Simulation summary

Calculations on SiH2I2 adsorbed on fluorinated rutile TiO2(110), with 5.2 terminal F and 5.2 bridging F per nm² (coverage 0.87 per nm², reacted: split into SiHF2I (with F2 from the surface, unbound) and HI (unbound), 1 Si-H and 1 I-Si bonds opened and 1 I-H bond formed) with RPBE-D3//r2SCAN+rVV10 (remark: not checked against measurements; electrons probably enter the slab's conduction band, so it's sensitive to the cell and method; depends on the slab's thickness; the surface is metastable, as it has a lower form; other products may be lower) yield an energy change on reactive adsorption of the gas-phase molecule (negative if exothermic) of -1.94 eV. Calculations on NF3 adsorbed on bare MgO(100) (coverage 0.71 per nm², reacted: split into NF (on Mg and O) and 2 × F (on Mg), 2 F-N bonds opened) with r2SCAN+rVV10 (remark: not checked against measurements; other products may be lower) yield an energy change on reactive adsorption of the gas-phase molecule (negative if exothermic) of -1.66 eV.